Within DFT-r2SCAN, CaCdO2 (space group R-3m) is found to have a ρ of 5.688 g cm⁻³, an average nearest-neighbor distance ⟨d_NN⟩ of 2.376 Å, a unit-cell edge length a of 3.393 Å, a length of lattice vector c of 16.20 Å and a Ca-site bond length averaged over the 6 nearest neighbours of 2.372 Å.
Within DFT-r2SCAN, LaLu2NO2 (space group P-3m1) is found to have a ρ of 10.32 g cm⁻³, an average nearest-neighbor distance ⟨d_NN⟩ of 2.356 Å, a unit-cell edge length a of 3.372 Å, a length of lattice vector c of 8.738 Å and a Lu-site bond length averaged over the 6 nearest neighbours of 2.321 Å.
Within DFT-r2SCAN, CaGa2SiPN3 (space group Cm) is found to have a ρ of 4.210 g cm⁻³, an average nearest-neighbor distance ⟨d_NN⟩ of 1.929 Å, a unit-cell edge length a of 7.106 Å, a cell parameter along the b axis of 7.254 Å, a length of lattice vector c of 5.383 Å and a ∠(a, c) of the conventional cell of 127.1 °.
Within HSE06+D3, Cu2ZrCl6 (space group R-3) is found to have a ρ of 3.257 g cm⁻³, an average nearest-neighbor distance ⟨d_NN⟩ of 2.280 Å, a unit-cell edge length a of 6.424 Å, a length of lattice vector c of 18.44 Å and a Zr-site bond length averaged over the 6 nearest neighbours of 2.476 Å.